Ba2In2O5 in P4/mmm was studied in BEEF-vdW, where its elastic stiffness coefficient c<sub>44</sub> equals 35.56 GPa. Within PBEsol, Cu<sub>4</sub>InTe<sub>8</sub>Tl<sub>3</sub> in C2 is found to have a calculated VBM–CBM gap of 0.00 eV. Within N12, AuGeHf<sub>4</sub>N<sub>2</sub> in P-6m2 is found to have a calculated VBM–CBM gap of 0.00 eV. GdInPd(10-10) in P-62m (t<sub>film</sub> = 6.6 Å) was studied in PBEsol+SOC, where its WF equals 3.10 eV.